First-principles data

When wurtzite-type GaN with gadolinium substituted on 16.7% of the cation sites ((0001) film, +1% epitaxial strain, one Ga40Gd8N48 SQS supercell, single-domain state) is calculated with DFT-r2SCAN (remark: not checked against measurements), the e33 piezoelectric coefficient is 1.34 C/m2, the e31 piezoelectric coefficient is -0.45 C/m2, the e15 piezoelectric coefficient is -0.26 C/m2 and the piezoelectric modulus e31,f of a laterally clamped film is -0.97 C/m2. When the gas-phase dissociative ionization e⁻ + SF4Br → SF4⁺ + Br + 2 e⁻ is calculated with CCSD(T)//ωB97X-D3(BJ) (remark: not checked against measurements; a species has a lower, rearranged form; the neutral has a lower form), the E_th (thermochemical, 0 K) is 10.91 eV. When Mg-doped tetragonal (P42/nmc) ZrO2 with Mg on 3.12% of cation sites and compensating vacancies on 1.56% of O sites (polar-phase (001) in-plane lattice, ε_∥ = -3%, this phase in its lowest-energy epitaxial orientation, single quasirandom Zr31MgO63 supercell) is calculated with r²SCAN+rVV10 (remark: this method missed its lab check), the mean static dielectric constant at fixed strain is 37.4, the through-thickness static dielectric constant κ at constant strain, for a film with its fourfold axis along the normal is 18.6, the lowest principal low-frequency permittivity at constant strain, electronic plus ionic is 18.6, the intermediate principal static κ at fixed strain is 42.8 and the largest principal static dielectric constant at fixed strain is 50.9. We ran rev-vdW-DF2 on N in place of one Si atom 4.5 Å below the Si-terminated hexagonal MoSi2(10-11) surface (N does not stay on-site when relaxed) and found that its N z-coordinate relative to the top atoms of the clean slab (positive towards vacuum) is -4.24 angstrom, its deviation of the nitrogen atom from the regular lattice position is 1.13 angstrom, its minimum N–Si interatomic distance is 1.82 angstrom, its minimum N–Mo interatomic distance is 2.00 angstrom, its atoms-in-molecules (AIM) charge of nitrogen is -1.49 e and its maximum host-atom displacement Δr_max is 0.22 angstrom. When a Zn atom (bonded to 4 O; 3.19 Å from the defect) at interstitial H (charge +1; as a hydroxyl; nearest metals Zn at 2.3 Å, Zn at 2.5 Å, In at 2.6 Å, Zn at 2.9 Å and In at 2.9 Å) in amorphous indium-zinc oxide (1:1 In:Zn) is calculated with LAK on r²SCAN geometries (remark: such values missed their lab check; a learned potential made the glass), the QCC C_Q for Zn-67 is 13.7 MHz. When the gas-phase reaction Hf(CH3O)(MeCp)2(CH3) → Hf(CH3O)(MeCp)(CH3) + MeCp is calculated with a collision-limit estimate on ωB97M(2)//PBE0-D3(BJ) with Lindemann falloff (remark: not checked against measurements), the lg(k_upper / s⁻¹) at 300 °C, 100 Pa of N2 is -15.5. We ran rev-vdW-DF2//r²SCAN+rVV10 on 2,2,6,6-tetramethyl-3,5-heptanedione (enol) adsorbed on amorphous SiO2 with 4.1 Si-CH3 per nm² (coverage 0.34 per nm², reacted: C12H23O2 (with CH3 from the surface, on Si)) (remark: not checked against measurements; one small patch, and a learned potential made the glass; other products may be lower) and found that its reactive adsorption energy from the gas (negative if exothermic) is -0.99 eV. We ran rev-vdW-DF2//r²SCAN+rVV10 on atomic Cl adsorbed on fluorinated bixbyite In2O3(111), with 10.1 F per nm² (0.56 adsorbates per nm²) (remark: not checked against measurements; distant slab atoms move, so it may depend on the cell's size; one of several forms of this termination) and found that its ΔE_ads (negative means binding) is -0.80 eV and its ΔE_ads relative to ½ Cl2(g) is 0.61 eV. When the gas-phase dissociative ionization e⁻ + SnF4(OMe2) → SnF4 + Me2O⁺ + 2 e⁻ is calculated with r²SCAN-D4//ωB97X-D3(BJ) (remark: not checked against measurements), the E_th (thermochemical, 0 K) is 10.41 eV. We ran ωB97X-D3(BJ) on gaseous RuBr (name: ruthenium monobromide) and found that its Hirshfeld charge q(Ru) is 0.34 e, its Hirshfeld charge q(Br) is -0.34 e, its Hirshfeld ρ_s(Ru) is 2.90 and its Hirshfeld ρ_s(Br) is 0.10. When an O atom (bonded to 3 Ga; 3.38 Å from the defect) at an O vacancy (charge 0; the missing O was bonded to 1 In, 1 Ga and 2 Zn; nearest metals Zn at 1.8 Å, Ga at 1.9 Å, In at 2.0 Å, Zn at 2.5 Å and Zn at 3.7 Å) in a-InGaZnO4 obtained at a quenching rate of 270 K ps⁻¹ is calculated with DFT-r2SCAN (remark: such values missed their lab check; a learned potential made the glass), the ¹⁷O C_Q is 4.72 MHz and the EFG asymmetry parameter η is 0.50. When an O atom (bonded to 2 In, 1 Ga and 1 Zn; 3.44 Å from the defect) at an O vacancy holding one H (charge +1; as H on metal; the missing O was bonded to 1 In, 1 Ga and 2 Zn; nearest metals Zn at 1.8 Å, Zn at 2.1 Å, In at 2.5 Å, Ga at 2.9 Å and Zn at 3.4 Å) in amorphous In-Ga-Zn oxide (In:Ga:Zn = 4:2:3) is calculated with DFT-r2SCAN (remark: not checked against measurements; a learned potential made the glass; without the cell's charged background, about 0.2 eV higher per unit of positive charge; with the core hole its sign may differ), the O 1s binding energy shift without final-state effects, relative to the O average in the defect-free film is 0.82 eV and the initial-state O 1s core-level shift (CLS) from the same atom's binding energy in the pristine structure is -0.12 eV.